Calculated properties

Zr2Zn (I4/mmm, No. 139) by RPBE → ΔE_H* − ΔE_OH* from RPBE 1.14 eV
Y4Ge3 (I-43d, No. 220) by RPBE → ΔE_H* − ΔE_OH* from RPBE 1.60 eV
BiIn2Te3(001) surface (Immm, No. 71) by RPBE (remark: relaxed again to a volume 10% larger than its try's) → ΔE_H* − ΔE_OH* from RPBE 0.31 eV